Relaxed structures from a DFT study of these cases:
- a 2-atom Cu cluster on hydroxylated monoclinic HfO2(-111), with 2.3 terminal OH and 2.3 bridging OH per nm²
- a single Cu adatom on hydroxylated monoclinic HfO2(-111), with 2.3 terminal OH and 2.3 bridging OH per nm²
- a 3-atom Cu cluster on hydroxylated monoclinic HfO2(-111), with 2.3 terminal OH and 2.3 bridging OH per nm²
- a 4-atom Cu cluster on hydroxylated monoclinic HfO2(-111), with 2.3 terminal OH and 2.3 bridging OH per nm²
- a 5-atom Cu cluster on hydroxylated monoclinic HfO2(-111), with 2.3 terminal OH and 2.3 bridging OH per nm²
- a 6-atom Cu cluster on hydroxylated monoclinic HfO2(-111), with 2.3 terminal OH and 2.3 bridging OH per nm²

They can include metastable forms and reference structures, such as a clean host or a free molecule. Learned potentials proposed many of the starting structures, and made any amorphous part.

A slab (CuH12Hf36O78, net moment 1 μB), relaxed in r2SCAN+rVV10 with the first 45 atoms held:
127
Lattice="11.8704 0 0 -4.9449 11.0328 0 0 0 29.8" pbc="T T F"
H 5.752 0.768 2.002
H 0.146 4.445 2.002
H 6.412 8.123 2.002
O 6.536 0.736 2.554
O 0.931 4.414 2.554
O 7.197 8.091 2.554
H 7.313 2.318 2.788
H 1.708 5.995 2.788
H -3.897 9.673 2.788
O 7.826 3.063 3.194
O 2.221 6.74 3.194
O -3.384 10.418 3.194
O 10.59 0.437 3.717
O 4.985 4.115 3.717
O -0.62 7.792 3.717
O 4.18 0.523 3.891
O -1.425 4.201 3.891
O 4.84 7.878 3.891
O 1.743 1.993 4.308
Hf 9.5 2.306 4.263
O 8.008 5.67 4.308
Hf 3.895 5.984 4.263
O 2.403 9.348 4.308
Hf -1.71 9.662 4.263
Hf 6.26 0.164 4.484
O 8.253 0.694 4.527
Hf 3.756 2.563 4.467
Hf 0.655 3.842 4.484
O 2.648 4.372 4.527
Hf -1.849 6.241 4.467
Hf 6.92 7.519 4.484
O -2.957 8.05 4.527
Hf 4.416 9.918 4.467
Hf 0.508 0.409 4.787
Hf 6.773 4.087 4.787
Hf 1.168 7.764 4.787
O 5.818 2.115 5.187
O 0.212 5.793 5.187
O 6.478 9.47 5.187
O -0.556 2.245 5.378
O 5.71 5.923 5.378
O 0.105 9.6 5.378
O 8.502 3.201 5.728
O 2.897 6.879 5.728
O -2.708 10.556 5.728
O 3.698 2.764 6.432
O -1.909 6.443 6.434
O 4.362 10.124 6.435
O 6.61 0.145 6.794
O 1.008 3.823 6.784
O 7.277 7.509 6.792
O 0.208 0.296 6.942
O 6.47 3.977 6.936
O 0.862 7.658 6.944
Hf 5.493 1.977 7.294
Hf -0.112 5.652 7.291
Hf 6.15 9.334 7.293
Hf -0.266 2.274 7.547
Hf 5.995 5.954 7.544
O 4.224 0.413 7.621
O -1.379 4.086 7.614
O 4.886 7.77 7.612
Hf 0.386 9.634 7.584
O 9.628 1.674 7.681
Hf 8.513 3.488 7.75
O 4.023 5.364 7.678
O -1.595 9.034 7.684
Hf 2.902 7.18 7.751
Hf -2.69 10.856 7.754
Hf 8.354 0.117 7.987
Hf 2.757 3.802 7.978
Hf -2.849 7.466 7.986
O 1.774 1.795 8.356
O 8.034 5.463 8.351
O 2.432 9.156 8.356
O 7.234 1.952 8.5
O 1.63 5.636 8.492
O -3.978 9.313 8.532
O 4.557 3.011 8.839
O -1.065 6.665 8.84
O 5.209 10.341 8.851
O -0.276 2.532 9.576
O 5.996 6.234 9.577
O 0.363 9.869 9.613
O 8.811 3.514 9.92
O 3.203 7.2 9.918
O -2.387 10.885 9.939
O 2.43 3.683 10.064
O -3.198 7.323 10.089
O 3.089 11.025 10.082
Hf 1.478 1.689 10.513
Hf 7.748 5.349 10.497
Hf 2.105 9.041 10.511
O 0 5.047 10.735
O 5.6 1.418 10.784
Hf 7.593 1.928 10.82
Hf 4.501 3.243 10.798
Hf 1.99 5.604 10.807
Hf -1.104 6.85 10.801
O 6.277 8.757 10.827
Hf -3.606 9.3 10.759
Hf 5.146 10.572 10.806
O 0.242 0.096 10.989
Hf -1.254 3.453 11.041
O 6.517 3.784 10.991
Hf 4.999 7.15 11.03
O 0.904 7.43 11.008
Hf -0.607 10.889 11.136
O 9.675 1.56 11.411
O 4.067 5.266 11.417
O -1.558 8.836 11.368
O 3.263 1.743 11.539
O -2.341 5.32 11.574
O 3.927 9.02 11.564
O 0.422 2.704 12.103
O 6.688 6.365 12.112
O 1.14 10.07 12.085
H 0.941 3.453 12.503
H 1.634 10.79 12.545
H 7.242 7.034 12.552
O 1.706 4.99 12.725
O 7.342 1.379 12.755
O -3.751 8.88 12.843
Cu -2.013 9.839 13.147
H 8.137 1.355 13.293
H 2.486 4.949 13.285
H 7.346 9.217 13.305

A slab (CuH12Hf36O78, net moment 1 μB), relaxed in PBEsol with the first 45 atoms held:
127
Lattice="11.8704 0 0 -4.9449 11.0328 0 0 0 29.8" pbc="T T F"
H 5.752 0.768 2.002
H 0.146 4.445 2.002
H 6.412 8.123 2.002
O 6.536 0.736 2.554
O 0.931 4.414 2.554
O 7.197 8.091 2.554
H 7.313 2.318 2.788
H 1.708 5.995 2.788
H -3.897 9.673 2.788
O 7.826 3.063 3.194
O 2.221 6.74 3.194
O -3.384 10.418 3.194
O 10.59 0.437 3.717
O 4.985 4.115 3.717
O -0.62 7.792 3.717
O 4.18 0.523 3.891
O -1.425 4.201 3.891
O 4.84 7.878 3.891
O 1.743 1.993 4.308
Hf 9.5 2.306 4.263
O 8.008 5.67 4.308
Hf 3.895 5.984 4.263
O 2.403 9.348 4.308
Hf -1.71 9.662 4.263
Hf 6.26 0.164 4.484
O 8.253 0.694 4.527
Hf 3.756 2.563 4.467
Hf 0.655 3.842 4.484
O 2.648 4.372 4.527
Hf -1.849 6.241 4.467
Hf 6.92 7.519 4.484
O -2.957 8.05 4.527
Hf 4.416 9.918 4.467
Hf 0.508 0.409 4.787
Hf 6.773 4.087 4.787
Hf 1.168 7.764 4.787
O 5.818 2.115 5.187
O 0.212 5.793 5.187
O 6.478 9.47 5.187
O -0.556 2.245 5.378
O 5.71 5.923 5.378
O 0.105 9.6 5.378
O 8.502 3.201 5.728
O 2.897 6.879 5.728
O -2.708 10.556 5.728
O 3.7 2.769 6.431
O -1.908 6.449 6.433
O 4.365 10.129 6.434
O 6.61 0.149 6.794
O 1.009 3.827 6.784
O 7.278 7.513 6.794
O 0.211 0.297 6.939
O 6.473 3.979 6.934
O 0.866 7.659 6.941
Hf 5.492 1.974 7.287
Hf -0.113 5.649 7.284
Hf 6.149 9.331 7.287
Hf -0.262 2.279 7.545
Hf 5.999 5.959 7.543
O 4.221 0.413 7.611
O -1.382 4.087 7.601
O 4.882 7.77 7.6
Hf 0.39 9.638 7.581
O 9.63 1.678 7.689
O 4.025 5.368 7.686
O -1.593 9.038 7.692
Hf 8.51 3.489 7.751
Hf 2.898 7.182 7.752
Hf -2.695 10.857 7.755
Hf 8.356 0.122 7.989
Hf 2.759 3.807 7.98
Hf -2.847 7.472 7.991
O 1.769 1.798 8.358
O 8.028 5.466 8.353
O 2.427 9.158 8.357
O 7.234 1.953 8.502
O 1.629 5.636 8.495
O -3.98 9.313 8.535
O 4.557 3.008 8.833
O -1.065 6.661 8.835
O 5.208 10.337 8.845
O -0.276 2.547 9.572
O 5.995 6.249 9.575
O 0.362 9.88 9.606
O 8.81 3.519 9.92
O 3.2 7.204 9.919
O -2.39 10.89 9.937
O 2.436 3.687 10.059
O -3.192 7.329 10.086
O 3.092 11.031 10.077
Hf 1.473 1.694 10.517
Hf 7.746 5.355 10.499
Hf 2.097 9.047 10.514
O 0.004 5.056 10.744
O 5.603 1.434 10.793
Hf 7.598 1.937 10.808
Hf 4.499 3.246 10.791
Hf 1.994 5.611 10.797
Hf -1.105 6.846 10.794
O 6.277 8.77 10.84
Hf -3.603 9.31 10.756
Hf 5.141 10.573 10.799
O 0.238 0.101 10.99
Hf -1.247 3.455 11.046
O 6.517 3.791 10.999
Hf 5.002 7.155 11.034
O 0.904 7.433 11.019
Hf -0.602 10.897 11.127
O 9.671 1.567 11.417
O 4.064 5.274 11.425
O -1.548 8.84 11.36
O 3.267 1.747 11.533
O -2.338 5.324 11.566
O 3.926 9.025 11.553
O 0.432 2.724 12.092
O 6.698 6.386 12.103
O 1.142 10.097 12.075
H 0.967 3.515 12.471
H 7.263 7.098 12.504
H 1.656 10.864 12.499
O 7.34 1.305 12.729
O 1.708 4.921 12.702
O -3.754 8.794 12.829
Cu -2.023 9.8 13.1
H 8.162 1.255 13.244
H 2.515 4.85 13.238
H 7.34 9.15 13.294

A slab (CuH12Hf36O78, net moment 1 μB), relaxed in rev-vdW-DF2 with the first 45 atoms held:
127
Lattice="11.8704 0 0 -4.9449 11.0328 0 0 0 29.8" pbc="T T F"
H 5.752 0.768 2.002
H 0.146 4.445 2.002
H 6.412 8.123 2.002
O 6.536 0.736 2.554
O 0.931 4.414 2.554
O 7.197 8.091 2.554
H 7.313 2.318 2.788
H 1.708 5.995 2.788
H -3.897 9.673 2.788
O 7.826 3.063 3.194
O 2.221 6.74 3.194
O -3.384 10.418 3.194
O 10.59 0.437 3.717
O 4.985 4.115 3.717
O -0.62 7.792 3.717
O 4.18 0.523 3.891
O -1.425 4.201 3.891
O 4.84 7.878 3.891
O 1.743 1.993 4.308
Hf 9.5 2.306 4.263
O 8.008 5.67 4.308
Hf 3.895 5.984 4.263
O 2.403 9.348 4.308
Hf -1.71 9.662 4.263
Hf 6.26 0.164 4.484
O 8.253 0.694 4.527
Hf 3.756 2.563 4.467
Hf 0.655 3.842 4.484
O 2.648 4.372 4.527
Hf -1.849 6.241 4.467
Hf 6.92 7.519 4.484
O -2.957 8.05 4.527
Hf 4.416 9.918 4.467
Hf 0.508 0.409 4.787
Hf 6.773 4.087 4.787
Hf 1.168 7.764 4.787
O 5.818 2.115 5.187
O 0.212 5.793 5.187
O 6.478 9.47 5.187
O -0.556 2.245 5.378
O 5.71 5.923 5.378
O 0.105 9.6 5.378
O 8.502 3.201 5.728
O 2.897 6.879 5.728
O -2.708 10.556 5.728
O 3.694 2.763 6.447
O -1.914 6.444 6.449
O 4.358 10.124 6.449
O 6.613 0.144 6.81
O 1.012 3.823 6.8
O 7.28 7.51 6.81
O 0.208 0.292 6.959
O 6.47 3.974 6.952
O 0.862 7.655 6.959
Hf 5.492 1.976 7.31
Hf -0.113 5.651 7.306
Hf 6.149 9.333 7.309
O 4.22 0.411 7.645
Hf -0.265 2.274 7.572
O -1.383 4.084 7.636
Hf 5.998 5.954 7.57
O 4.882 7.767 7.634
Hf 0.389 9.632 7.609
O 9.628 1.668 7.698
O 4.021 5.358 7.695
O -1.596 9.028 7.703
Hf 8.507 3.481 7.769
Hf 2.896 7.172 7.771
Hf -2.698 10.848 7.773
Hf 8.353 0.11 8.021
Hf 2.755 3.796 8.013
Hf -2.851 7.46 8.023
O 1.771 1.791 8.39
O 8.03 5.458 8.386
O 2.432 9.15 8.389
O 7.23 1.945 8.537
O 1.624 5.63 8.53
O -3.983 9.307 8.572
O 4.56 3.006 8.876
O -1.061 6.659 8.879
O 5.212 10.335 8.889
O -0.286 2.522 9.617
O 5.984 6.221 9.62
O 0.355 9.855 9.651
O 8.812 3.506 9.96
O 3.204 7.192 9.959
O -2.388 10.881 9.978
O 2.428 3.674 10.112
O -3.202 7.312 10.137
O 3.086 11.016 10.131
Hf 7.746 5.339 10.548
Hf 1.475 1.682 10.562
Hf 2.101 9.031 10.562
O 5.598 1.404 10.83
Hf 4.498 3.23 10.849
O 0.001 5.035 10.786
Hf -3.602 9.295 10.821
Hf 7.593 1.92 10.88
Hf 1.989 5.598 10.871
Hf -1.108 6.84 10.852
O 6.277 8.746 10.878
Hf 5.143 10.559 10.857
O 0.24 0.089 11.053
Hf -1.256 3.44 11.105
O 6.514 3.776 11.058
Hf 4.997 7.137 11.095
O 0.902 7.424 11.078
Hf -0.613 10.872 11.191
O -1.557 8.829 11.421
O 9.668 1.55 11.485
O 4.062 5.254 11.492
O 3.26 1.729 11.611
O -2.344 5.309 11.644
O 3.924 9.007 11.634
O 0.424 2.694 12.169
O 6.692 6.356 12.179
O 1.133 10.06 12.153
H 0.948 3.455 12.577
H 7.25 7.036 12.623
H 1.634 10.799 12.609
O 7.32 1.357 12.824
O 1.697 4.976 12.801
O -3.758 8.865 12.92
Cu -2.021 9.867 13.271
H 8.117 1.333 13.379
H 2.485 4.933 13.367
H 7.332 9.209 13.386
